DFT results

ordered W0.5Mo0.5N in P-3m1, #164 by r²SCAN (remark: doubtful: the cells may differ in a second way, such as a distortion that only some of them made, so their differences needn't come from the stated change) => electronic density of states near the Fermi level (within about 0.4 eV) 0.453 states/eV per atom, total energy with respect to the Cm-ordered phase 26.11 meV atom⁻¹
O8TiV3 in Cm, #8, -1.2% biaxial strain in the (001) plane by r²SCAN => electronic density of states near the Fermi level (within about 0.4 eV) 0.244 states/eV per atom, spin polarization near the Fermi level 99.72 %, largest local magnetic moment (spin contribution) 1.235 μB, strain energy 3.993 meV atom⁻¹, average of the two in-plane principal stresses (tension taken as positive) -4.342 GPa